Formula; Symmetry; Method; Result
Tl3Cr2Cl7; I4/mmm; HSE06 hybrid DFT; sizes of the largest moments within atomic spheres (Cr) 3.54 μB
magnesium chromium oxide MgCr₃O₉; Cc; r²SCAN+U; "field gradient Vzz (Mg) 0.69 ×10²¹ V/m²; field gradient's asymmetry (Mg) 0.39; quadrupole coupling size (Mg) 3.34 MHz; highest NQR line (Mg) 0.973 MHz"